Simulation summary

Ti₄NbN₅ in No. 69; DFT (r2SCAN) (remark: doubtful: the k-mesh, or the interpolation on it, may be too coarse); lattice parameter a: 4.278 angstrom; b-axis lattice constant: 4.286 angstrom
Hf₃ZrMo₂Si₄ in No. 38; DFT (r2SCAN); formation energy: -0.82 eV per atom
CaNi₄O₈ in No. 166, antimony substitutional on nickel (SbNi) (site 2 of 2), 1 in 8; WC; DOS near EF (about ±0.4 eV): 0.469 states/eV per atom; spin polarization ratio near the Fermi energy: 36.09 %; M_tot per cell: 4.852 Bohr magnetons; maximum site-projected spin moment: 1.475 Bohr magnetons
Nb₄SnC₂S in No. 187, (112̄0) surface plane, 6.5 Å film; hybrid DFT (HSE06) (remark: doubtful); DOS near EF (about ±0.2 eV): 0.442 states/eV per atom
La2Rh in R-3m, (11-20) surface, 8.5 Å film; hybrid DFT (HSE06); calculated Eg: 0.00 eV
La₃O₈ in No. 162; AM05+U; calculated Eg: 0.00 eV
2H-niobium diselenide in No. 194, hafnium substitutional on niobium (HfNb), 1 in 8; r2SCAN+D3(BJ); lattice parameter a: 3.484 angstrom; cell parameter along the c axis: 12.92 angstrom; ⟨dNN⟩ (dopant site, 6-fold coordination): 2.650 angstrom; change in average atomic volume: 1.522 %
ordered Cs₀.₂Rb₀.₈I in No. 166; PET-OMat-S (machine-learned potential); cell volume per atom: 54.1 A^3/atom
Zr₅Te₄ in No. 87, hafnium substitutional on zirconium (HfZr) (7-fold site), 1 in 15; DFT (PBEsol); DOS near EF (about ±0.4 eV): 0.643 states/eV per atom
Sc5Al3 in P4/mmm, (110) surface, 11.0 Å film; DFT (r2SCAN); mean nearest-neighbour (NN) spacing: 2.922 angstrom; extent of the slab's atomic coordinates along the surface normal: 9.022 angstrom; shortest nearest-neighbor distance: 2.885 angstrom
Hf₃CoSi₃ in No. 12; MS-PBEl (remark: doubtful: it includes the strain energy of another functional's geometry); formation energy: -0.79 eV per atom
Pb₇S₂Se₂Te₃ in No. 2; DFT (r2SCAN); direction-averaged hole mass mh (harmonic mean): 0.135 m_0
KLiS in No. 194; DFT (r2SCAN); cell volume per atom: 22.7 A^3/atom
lanthanum cuprate in No. 64, tellurium substitutional on copper (TeCu), 1 in 4; r2SCAN+SOC; DOS near EF (about ±0.4 eV): 0.111 states/eV per atom
scheelite gadolinium niobate, (101) surface plane, 4.7 Å film; r2SCAN+SOC; electron affinity χ: 1.70 eV
ScHf₂NiCu₂Al₃ in No. 38, (010) surface plane, 22.3 Å film; DFT (r2SCAN); E_vac − EF: 3.57 eV